Calculated properties

Q: What does PBEsol give for RuFe2Pd [P4/mmm] (-1.5% biaxial strain in the (100) plane) (remark: not the ground state)?
A: The unit-cell edge length c is 5.795 angstrom, the ρ is 10.24 g/cm3, the mean NN distance is 2.543 angstrom, the shortest center-to-vertex distance in the Fe coordination polyhedron is 2.522 angstrom, the distance from Fe to its farthest first-shell neighbor is 3.051 angstrom and the ε⊥ (normal to the (100) plane) is 2.622 %.

Q: What does PBEsol give for Ge1 Ta1 [Cmmm, no. 65]?
A: The cell volume per atom is 18.9 Å^3/atom.

Task: estimate the LDA result for ordered Ga0.5Al0.5Sb [P3m1, no. 156].
Answer: elastic tensor component C33 121.4 GPa, elastic tensor component C44 25.86 GPa, Poisson's ratio from the Hill-averaged bulk and shear moduli 0.257, Vickers hardness HV from an empirical formula 4.914 GPa, longitudinal sound speed in the polycrystalline material 4.448 km s⁻¹ and aggregate shear-wave velocity VS 2.543 km s⁻¹
Measurements on Ga0.5Al0.5Sb (alloy, F-43m) find a Knoop hardness of 335 kgf/mm² (polycrystal).

Q: What does PBE give for Cd1 Co1 O2 [P-4m2, no. 115] (remark: not the ground state)?
A: The net magnetization is 0.77 μB per atom.

Q: What does PBE+D3(BJ) give for Mo1 Se1 Te1 [P-6m2, no. 187] (+1% equibiaxial strain in (0001)) (remark: doubtful)?
A: The ε∞ (isotropic average) is 17.05 and the mean long-wavelength refractive index is 4.129.

Task: estimate the PBEsol result for Co2 Ir1 Ni1 [P3m1, no. 156].
Answer: net magnetization 1.13 μB per atom

Q: What does MACE-MPA-0 (machine-learned potential) give for Ag1 Na3 O1 [Pm-3m, no. 221] ((001) in-plane biaxial strain of -2.4%, no out-of-plane cell relaxation)?
A: The energy difference ΔE with respect to the unstrained lattice is 5.780 meV per atom and the mean in-plane normal stress in the tension-positive convention is -1.896 GPa.

Task: estimate the r²SCAN result for ordered Mg0.5Cd0.5Te [P3m1, no. 156] (-0.75% equibiaxial strain in (0001)).
Answer: electron effective mass m* 0.15 m_e

Q: What does PBEsol give for HfZr3O8 [P-4m2] (-3% biaxial strain in the (001) plane)?
A: The mh* (harmonic average over directions) is 1.093 m_e, the energy difference ΔE with respect to the unstrained lattice is 38.73 meV per atom and the mean in-plane normal stress in the tension-positive convention is -19.10 GPa.

Q: What does LDA give for Heusler MnNi2Ge?
A: The cell volume per atom is 11.3 Å^3/atom.

Task: estimate the SevenNet-l3i5 (machine-learned potential) result for Sc2InGaO6 [R3] (-3.6% biaxial strain in the (0001) plane, other dimensions held).
Answer: energy difference ΔE with respect to the unstrained lattice 44.85 meV per atom and mean in-plane normal stress in the tension-positive convention -18.27 GPa

Q: What does PBE give for Ge1 Ni2 Pt2 Si3 [Pm, no. 6] (+1.6% equibiaxial strain in (100))?
A: The a-axis lattice constant is 5.307 angstrom, the b lattice parameter is 3.588 angstrom, the unit-cell edge length c is 6.076 angstrom, the ρ is 9.536 g/cm3, the mean NN distance is 2.381 angstrom and the shortest center-to-vertex distance in the Ni coordination polyhedron is 2.326 angstrom.